formula & symmetry & case & functional & remark & energy of formation [eV] \\
\hline
Ta-W compound Ta$_{2}$W$_{3}$ & R-3m & $\mathrm{Va_{W}}^{0}$ defect (next to 4 Ta and 4 W), 35-atom supercell, Ta-rich conditions & r2SCAN meta-GGA & - & 4.19 \\
CaPtPdGa2 & I-4m2 & neutral Pd vacancy, 25-atom cell, from the pure elements & SCAN & doubtful: it includes the strain energy of another functional's geometry & 1.22 \\
Ti-Co-Ga compound Ti$_{6}$CoGa$_{2}$ & P-62m & $\mathrm{H_{i}}^{0}$ defect, 27-atom host supercell, chemical potentials taken from the elemental phases & DFT-LDA & doubtful: it includes the strain energy of another functional's geometry & -1.03 \\
vanadium nickel germanide VNi$_{14}$Ge & P4/mmm & $\mathrm{Va_{Ni}}^{0}$ defect (site 2 of 5), 32-atom host supercell, chemical potentials taken from the elemental phases & r²SCAN+rVV10 & doubtful: it includes the strain energy of another functional's geometry & 1.36 \\
Ni-Ag-In compound NiAgIn$_{4}$ & P4/mmm & $\mathrm{Va_{Ag}}^{0}$ defect, 24-atom host supercell, chemical potentials taken from the elemental phases & DFT-LDA & doubtful: it includes the strain energy of another functional's geometry & 0.73 \\
La-Rh-Ni-Ga compound LaRhNiGa$_{2}$ & P4/nmm & $\mathrm{Va_{Ga}}^{0}$ defect (5-fold site), 30-atom host supercell, chemical potentials taken from the elemental phases & PET-OMat-S (machine-learned potential) & - & 2.35 \\
CsCdN$_{3}$O$_{6}$ & R3 & $\mathrm{N_{i}}^{0}$ defect, 33-atom host supercell, chemical potentials taken from the elemental phases & HSE06 hybrid DFT & - & 2.56 \\
Pd7Cu4In & P-1 & neutral Pd-on-Cu antisite (next to 3 Cu and 9 Pd), 24-atom cell, from the pure elements & GGA-PBEsol & - & 0.00 \\
gallium aluminum antimonide Ga$_{6}$AlSb$_{7}$ & P1 & $\mathrm{Va_{Ga}}^{0}$ defect (site 4 of 6), 28-atom host supercell, chemical potentials taken from the elemental phases & PET-OMat-S+D3(BJ) (machine-learned potential) & - & 1.88 \\
GaAl$_{3}$As$_{2}$Sb$_{2}$ & R3m & $\mathrm{Ga_{Sb}}^{0}$ defect (next to 3 Al and 1 Ga), 32-atom host supercell, chemical potentials taken from the elemental phases & rVV10 & doubtful: it includes the strain energy of another functional's geometry & 0.96 \\
Ag-Al compound Ag$_{7}$Al & P-1 & $\mathrm{Va_{Ag}}^{0}$ defect (site 4 of 4), 24-atom supercell, Ag-rich conditions & r²SCAN+rVV10 & - & 0.88 \\
Mg-Au-Cu compound Mg$_{4}$AuCu & I422 & $\mathrm{Mg_{Cu}}^{0}$ defect, 48-atom host supercell, chemical potentials taken from the elemental phases & GGA-PBEsol & - & 0.64 \\
AgGa3Al & P63mc & neutral Ag vacancy, 40-atom cell, from the pure elements & HSE06 hybrid DFT & doubtful: it includes the strain energy of another functional's geometry & 0.36 \\
Zn$_{8}$S$_{5}$Te$_{3}$ & Cm & $\mathrm{Va_{S}}^{0}$ defect (site 4 of 5), 32-atom host supercell, chemical potentials taken from the elemental phases & HSE06 hybrid DFT & - & 3.68 \\
vanadium hafnium tantalum carbide V$_{2}$HfTa$_{2}$C$_{5}$ & R3m & $\mathrm{Va_{Hf}}^{0}$ defect, 40-atom host supercell, chemical potentials taken from the elemental phases & GGA-PBEsol & - & 6.33 \\
SrPdRuGe2 & I-4m2 & neutral Ge vacancy, 25-atom cell, from the pure elements & PET-MAD-S 1.6 (machine-learned potential) & - & 2.42 \\
Ni4Cu3Al & Pmm2 & neutral Ni-on-Al antisite, 32-atom cell, from the pure elements & HSE06 hybrid DFT & doubtful: it includes the strain energy of another functional's geometry & 1.13 \\
MgCd$_{2}$S$_{2}$Se & Cm & $\mathrm{Mg_{i}}^{0}$ defect, 36-atom host supercell, chemical potentials taken from the elemental phases & MS0 & doubtful: it includes the strain energy of another functional's geometry & 1.30 \\
barium zinc indium germanide Ba$_{2}$Zn$_{4}$InGe$_{3}$ & P-4m2 & $\mathrm{N_{i}}^{0}$ defect, 30-atom host supercell, chemical potentials taken from the elemental phases & r²SCAN+SOC & doubtful: it includes the strain energy of another functional's geometry & 0.76 \\
K$_{4}$Ag$_{2}$SbBi & Amm2 & $\mathrm{Bi_{Sb}}^{0}$ defect, 32-atom host supercell, chemical potentials taken from the elemental phases & HSE06 hybrid DFT & doubtful: it includes the strain energy of another functional's geometry & 0.30 \\
Pt$_{5}$S$_{2}$Se$_{3}$Te$_{5}$ & P3m1 & $\mathrm{Va_{Te}}^{0}$ defect (site 1 of 5), 60-atom host supercell, chemical potentials taken from the elemental phases & r²SCAN+D3(BJ) & - & 2.15 \\
Sc5InN6 & Pmmm & neutral N interstitial, 48-atom cell, from the pure elements & SCAN+rVV10 & doubtful: it includes the strain energy of another functional's geometry & 3.63 \\
NbPtS$_{3}$Se & Pm & $\mathrm{Va_{Pt}}^{0}$ defect, 24-atom host supercell, chemical potentials taken from the elemental phases & SCAN+rVV10 & doubtful: it includes the strain energy of another functional's geometry & 0.53 \\
Y-Sc-Ir-Ni compound YScIrNi & F-43m & $\mathrm{Ni_{Ir}}^{0}$ defect, 32-atom host supercell, chemical potentials taken from the elemental phases & r²SCAN+rVV10 & - & 1.33 \\